Simulation summary

When the F_C defect in 4H-CSi (P63mc) (4H polytype, charge 0, spin 1/2, on the quasi-cubic site of C, about Cs symmetry, nucleus: Si with 3 C at 1.83 to 1.85 Å, with the most spin) is calculated with PBEsol on HSE06 geometries, the ∫(ρ↑ − ρ↓) dV over the atom's Voronoi cell is 0.302 electrons.
When the electron-induced dipolar dissociation of gaseous MgCl(OH) into MgCl⁺ and OH⁻ is calculated with B2GP-PLYP-D3(BJ)//ωB97X-D3(BJ) (remark: not checked against measurements), the thermochemical threshold E_th(0 K) is 10.60 eV.
When a surface Ru atom (bonded to 9 Ru, and to Cl of the adsorbate; level with the adsorbate-free surface's top heavy atom; one of 4 alike) beside intact adsorbed TaCl5 on uncovered (0001) face of ruthenium (adsorbate coverage of 0.99 per nm²) is calculated with r²SCAN ΔSCF on r²SCAN+rVV10 geometries (remark: its lab check passed, but had no case like this), the E_B(Ru 3d5/2) (E_F = 0, calibrated to one experimental line) is 279.65 eV, the Ru 3d5/2 chemical shift referenced to the substrate's own Ru 3d5/2 line is -0.35 eV, the Ru 3d5/2 initial-state shift vs. the substrate line is -0.29 eV and the final-state (screening) contribution to the Ru 3d5/2 binding energy shift from the substrate line is -0.06 eV.
We ran HSE06 on r²SCAN geometries on an O atom (bonded to 1 In, 1 Ga and 1 Zn; 1.62 Å from the defect) at interstitial H (charge -1; as a hydroxyl; nearest metals Ga at 2.3 Å, Zn at 2.6 Å, In at 2.8 Å, In at 2.8 Å and Zn at 2.9 Å) in a-InGaZnO4 at a low density of 5.53 g/cm³ (remark: such values missed their lab check; a learned potential made the glass; it may ionize in a larger cell; metals trap two of the electrons, and in HSE06 such forms are almost never as stable as charge +1; includes a lasting rearrangement of the glass) and found that its C_Q(¹⁷O) is -2.15 MHz.
When the gas-phase ion-pair formation e⁻ + Mn(MeCp)(CO) → Mn(CO)⁺ + MeCp⁻ + e⁻ is calculated with B2GP-PLYP-D3(BJ)//ωB97X-D3(BJ) (remark: not checked against measurements; spin-contaminated), the thermochemical threshold E_th(0 K) is 7.76 eV.
We ran ωB97X-D3(BJ) on gaseous MoCp2 (name: bis(cyclopentadienyl)molybdenum) and found that its net Hirshfeld charge on the Mo atom is 0.36 e, its charge on each cyclopentadienyl moiety by Hirshfeld partitioning is -0.18 e, its Mo Hirshfeld spin population is 1.66 and its Hirshfeld spin population on each cyclopentadienyl ligand is 0.17.
We ran HSE06 on r²SCAN geometries on an O atom (bonded to 2 In and 1 Ga; 2.89 Å from the defect) at an O vacancy holding one H (charge +1; as H on metal; the missing O was bonded to 3 In and 1 Zn; nearest metals In at 2.0 Å, In at 2.2 Å, Zn at 2.2 Å, In at 2.7 Å and In at 3.5 Å) in In-Ga-Zn oxide (amorphous, 5:1:3 metal atomic ratio) (remark: such values missed their lab check; a learned potential made the glass) and found that its C_Q(¹⁷O) is 5.43 MHz.
We ran HSE06 ΔSCF on r²SCAN+rVV10 geometries on a surface Ge atom (bonded to 3 Ge, and to Si of the adsorbate; 0.4 Å below the adsorbate-free surface's top heavy atom; one of 2 alike) beside reacted Si2H6 (split into 2 × SiH3 (on Ge)) on bare Ge(100), with buckled dimers (p(2×2)) (coverage 0.78 per nm²) (remark: its lab check passed, but had no case like this; a 3p hole stands in for the 3d one; other products may be lower) and found that its Ge 3d5/2 XPS binding energy referred to the vacuum level of the surface before adsorption and calibrated to a single measured peak is 33.71 eV and its Ge 3d5/2 chemical shift referenced to the substrate's own Ge 3d5/2 line is -0.11 eV.
When a t-Hf0.5Zr0.5O2 (101) slab in vacuum (P42/nmc, 5 cation layers) (indexed with a = 3.6 Å, b = 3.6 Å, c = 5.2 Å, alternating Hf/Zr layers, coverage of 4 HF per 45 Å² surface cell on each side) is calculated with r²SCAN+rVV10 (remark: not checked against measurements), the energy of the parent bulk crystal relative to the bulk monoclinic (P21/c) phase is 94.9 meV per cation.
When the H-transfer step from adsorbed SiHN(CH3)2 to the Mo(321) surface, SiHN(CH3)2* → SiN(CH3)2* + H* is calculated with harmonic transition-state theory on rev-vdW-DF2 (remark: this method missed its lab check on barriers), the log10 k_fwd (s⁻¹) at 200 °C is 12.9, the log10 k_fwd (s⁻¹) at 300 °C is 13.0, the log10 k_fwd (s⁻¹) at 400 °C is 13.0 and the log10 k_b (s⁻¹ per site, unit coverages) at 300 °C is 7.6.
When an S atom (in C2H5S; bonded to C, and to 4 Ta of the surface) of reacted EtSH (split into C2H5S (on Ta) and H (on Ta)) on uncovered (110) face of tantalum (adsorbate coverage of 0.81 per nm²) is calculated with RPBE ΔSCF on r²SCAN+rVV10 geometries (remark: not checked against measurements; other products may be lower), the core-level S 2p3/2 binding-energy shift (relative to S bonded to H and C in gaseous EtSH, after adding the adsorbate-free surface's work function) is -1.40 eV.
When the removal of one surface atom as Cu(g) on S/Cu(110) with 8.4 S atoms nm⁻² adsorbed on the originally clean surface (0.72 nm² slab cell) is calculated with rev-vdW-DF2//r²SCAN+rVV10 (remark: not checked against measurements; a rebuilt layer, which a real surface needn't reach; an upper bound), the minimum removal energy over the sites sampled, any ligands coming from the surface is 3.81 eV.
We ran HSE06 on r²SCAN geometries on an O atom (neighbours Ga at 1.83 Å (which has 3 O), Zn at 2.00 Å (4 O), Zn at 2.07 Å (4 O), Ga at 2.13 Å (5 O); 2.98 Å from the defect) at an O vacancy (charge +1; the missing O was bonded to 2 Ga and 1 Zn; nearest metals Ga at 1.7 Å, Ga at 1.7 Å, Zn at 2.2 Å, Zn at 2.7 Å and Zn at 3.6 Å) in amorphous Ga-Zn oxide (Ga:Zn = 1:2) (remark: not checked against measurements; a learned potential made the glass; this form is never the stable one in HSE06) and found that its ¹⁷O Fermi contact term is -27.8 MHz, its smallest-magnitude ¹⁷O A-tensor principal component is -13.5 MHz, its ¹⁷O hyperfine coupling A_yy (intermediate-magnitude principal value) is -13.7 MHz and its oxygen-17 principal hyperfine parameter A of largest magnitude is -56.2 MHz.
When substitutional Ge at the Mo site 1.7 Å below the Si-terminated (10-11) surface of hexagonal MoSi2 (optimized geometry has Ge off its nominal site) is calculated with rev-vdW-DF2, the Ge height above the topmost atoms of the clean surface is 0.19 Å, the off-center displacement of Ge is 2.08 Å, the r(Ge–nearest Si) is 2.48 Å, the r(Ge–nearest Mo) is 2.72 Å, the Bader charge on Ge is 0.08 e and the maximum host-atom displacement Δr_max is 0.30 Å.
When the etch reaction MgO(s) + 2 HCl(g) + 2 CO(g) → MgCl2(CO)2(g) + H2O(g) of bulk MgO (Fm-3m) is calculated with RPBE//r²SCAN+rVV10 (remark: only r2SCAN+rVV10 has a lab check's verdict), the overall energy of reaction per atom etched is 0.00 eV.
When w-Al0.67Sc0.33N:Ga with Ga at 16.7% of cation sites ((0001) thin film under 0% biaxial strain, one quasirandom Al24Sc16Ga8N48 supercell) is calculated with LDA (remark: not checked against measurements), the ε_11^S (static, ⊥ c) is 10.09 and the static relative permittivity ε_r along c at constant strain is 13.72.